Calculated properties

| crystal | functional | remark | static permittivity of the film along the normal |
|---|---|---|---|
| Pnma YScO3(001) on P63/mmc Co(10-11), which rearranged | r2SCAN+rVV10 | this method missed its lab check | 24.1 |
| TiAl(110) with a MgAl2O4(100) overlayer | r2SCAN+rVV10 | this method missed its lab check | 7.96 |